Simulation summary

| formula | symmetry | system | functional | result |
|---|---|---|---|---|
| tetragonal WTi2 | I4/mmm | +3% biaxial strain in the (001) plane | DFT (PBEsol) | near-Fermi-level density of states (DOS, window half-width ≈ 0.2 eV) 1.791 states/eV per atom; average band velocity magnitude at E_F 2.486 10⁵ m/s; strain-induced change in total energy 15.82 meV atom⁻¹; half-trace of the in-plane stress tensor (compression negative) 4.474 GPa |
| hexagonal ordered Na0.5Li0.5S | P-6m2 | - | DFT (r2SCAN) | hole conductivity effective mass (directional harmonic mean) 0.906 m_0 |